With HSE06 with spin–orbit coupling, we obtain for holes in the valence band of CuBaSeF (P4/nmm, no. 129) a Seebeck coefficient α for a doping density of 1e+18/cm³ at 600 K of 630 μV K⁻¹, a Seebeck coefficient α for a doping density of 1e+19/cm³ at 600 K of 432 μV K⁻¹, a Seebeck coefficient α for a doping density of 1e+20/cm³ at 600 K of 242 μV K⁻¹ and a Seebeck coefficient α for a doping density of 1e+21/cm³ at 600 K of 94 μV K⁻¹.